Simulation summary

Q: What does GGA-PBEsol give for cubic Sn3PbTe4 (Pm-3m, cubic)?
A: The energy of mixing from PbTe and SnTe in the Fm-3m structure is 5.313 meV/atom.

Q: What does HSE06 hybrid DFT give for tetragonal SnPbTe2 (P4/mmm, tetragonal)?
A: The energy of mixing from PbTe and SnTe in the Fm-3m structure is 6.751 meV/atom.